HISS gives BiAgPd₃Ni₃ (#38) (without spin polarization) (remark: doubtful: it includes the strain energy of another functional's geometry) an energy relative to the ferromagnetic start of 842.5 meV per Ni atom.